First-principles data

DFT-PBE run on Cs2AgAuI3Cl3 [Fmm2, No. 42] (remark: doubtful: the cell and its end members may not have kept one structure) finished: mixing energy relative to Cs2Au2I3Cl3 and Cs2Ag2I3Cl3 in the Fmm2 structure = -3.216 meV atom⁻¹